Simulation summary

Q: What does LDA give for BiSbSTe2 (R3m) (remark: doubtful: it includes the strain energy of another functional's geometry)?
A: The E_form is -0.21 eV atom⁻¹.

Task: estimate the r2SCAN+D4 result for a N substitutional on O (NO) (site 3 of 3) in SiO₂ (silica) (No. 46) (6.25% N substitution).
Answer: cell spin magnetic moment 1 μB and largest atomic spin magnetic moment 0.575 μB

Task: estimate the PBEsol result for InGa2AlP3Sb (Pm).
Answer: mass per unit volume 4.395 g/cc, mean nearest-neighbor separation 2.423 Å, a-axis length 6.990 Å, lattice parameter b 4.035 Å, c-axis lattice parameter 13.48 Å and angle β between the conventional lattice vectors a and c 99.79 °

Task: estimate the PBEsol result for an As substitutional on Si (AsSi) (next to 1 Ge and 3 Si) in GeSi₂ (No. 164) (-1.2% (0001) biaxial strain ({111} of the parent cubic lattice), 1 out of 36 replaced).
Answer: a-axis length 3.854 Å, c-axis lattice parameter 9.614 Å, doped-site bond distance d_avg, averaged over the 4 nearest neighbours 2.449 Å and lattice volume change on a per-atom basis 0.310 %

Task: estimate the r2SCAN+D3(BJ) result for W2MoSi6 (C222).
Answer: E_form -0.38 eV atom⁻¹

Task: estimate the PBE result for NbTa (No. 65).
Answer: density of states within about 0.2 eV of the Fermi energy 1.379 states/eV per atom and average vF 5.446 10⁵ m/s

Q: What does r2SCAN+rVV10 give for a sheet of alpha-tin monoxide (number of layers: 1)?
A: The E_vac − E_CBM is 2.44 eV.
When SnO (P4/nmm) is measured, the electron affinity is 3.8 eV (printed film about 4 nm thick, UPS).

Q: What does MS2 give for a (110) film of InN (indium nitride) (≈11 Å thick, In → B substitution at the outermost In sites)?
A: The calculated energy band gap is 0.28 eV.

Task: estimate the PW91 result for a (001) film of AuGa (around 13 Å in thickness).
Answer: WF 4.32 eV

Task: estimate the r2SCAN result for Ga₂AlAs₃ (No. 44).
Answer: a-axis length 4.014 Å, lattice parameter b 12.03 Å, c-axis lattice parameter 5.666 Å, mass per unit volume 4.749 g/cc, mean nearest-neighbor separation 2.454 Å and smallest interatomic separation 2.452 Å

Task: estimate the GLLB-SC result for WMoTe4 (Cm) (remark: doubtful).
Answer: electron effective mass 0.52 m_e

Q: What does LDA give for TaWSSe₃ (No. 156)?
A: The density of states within about 0.4 eV of the Fermi energy is 0.362 states/eV per atom.